Calculated properties

* orthorhombic Ag-Ni-Pd-Sn compound AgNiPdSn (Amm2, orthorhombic): r2SCAN+rVV10 near-Fermi-level density of states (DOS, window half-width ≈ 0.2 eV) 0.436 states/eV per atom
* rhombohedral magnesium platinum oxide (MgPtO$_{2}$) (R$\bar{3}$m, rhombohedral), constrained to the MgNiO$_{2}$ lattice: DFT-PBE near-Fermi-level density of states (DOS, window half-width ≈ 0.2 eV) 0.973 states/eV per atom, mean Fermi speed 2.021 10⁵ m/s
* CdSiSeTe$_{2}$, two-dimensional crystal, +1% in-plane uniaxial strain perpendicular to the shortest lattice vector, other dimensions fixed: DFT-PBE (remark: doubtful) near-Fermi-level density of states (DOS, window half-width ≈ 0.2 eV) 0.376 states/eV per atom
* cubic Pt-Fe compound PtFe (Pm$\bar{3}$m, cubic), constrained to the CoFe lattice: DFT-PBE near-Fermi-level density of states (DOS, window half-width ≈ 0.2 eV) 1.293 states/eV per atom, mean Fermi speed 3.741 10⁵ m/s, DOS spin polarization near E$_{F}$ -43.95 %, largest local magnetic moment (spin contribution) 2.471 μB [observed: unstrained PtFe (CuAuI type, P4/mmm): ordered moment = 2.8 μB (for Fe, 300 K, ordered, moment parallel to c, neutron diffraction)]
* MoIn2B2 (Imm2): DFT-PBEsol near-Fermi-level density of states (DOS, window half-width ≈ 0.2 eV) 0.317 states/eV per atom
* hexagonal tungsten niobium sulfide (WNbS$_{4}$) (P$\bar{6}$m2, hexagonal): DFT-PBEsol near-Fermi-level density of states (DOS, window half-width ≈ 0.2 eV) 0.426 states/eV per atom
* trigonal SnReS$_{3}$Se (P3m1, trigonal), +2.4% strain along [0001], no Poisson relaxation: SCAN near-Fermi-level density of states (DOS, window half-width ≈ 0.2 eV) 0.416 states/eV per atom
* hcp Pd: RPBE near-Fermi-level density of states (DOS, window half-width ≈ 0.2 eV) 2.409 states/eV per atom, mean Fermi speed 2.181 10⁵ m/s
* MoReS$_{2}$Se$_{2}$, two-dimensional crystal: WC near-Fermi-level density of states (DOS, window half-width ≈ 0.2 eV) 0.473 states/eV per atom
* Zr2TaNbN4 (Pmm2): DFT (LDA) near-Fermi-level density of states (DOS, window half-width ≈ 0.2 eV) 0.327 states/eV per atom
* cubic Ga$_{4}$Sb$_{3}$P (P$\bar{4}$3m, cubic): revTPSS (remark: doubtful) near-Fermi-level density of states (DOS, window half-width ≈ 0.2 eV) 0.029 states/eV per atom
* trigonal barium titanium vanadium sulfide (Ba$_{2}$TiVS$_{6}$) (P$\bar{3}$m1, trigonal), under biaxial strain of +2% in the (0001) plane: DFT-PBE (remark: doubtful) near-Fermi-level density of states (DOS, window half-width ≈ 0.2 eV) 0.344 states/eV per atom, DOS spin polarization near E$_{F}$ 21.09 %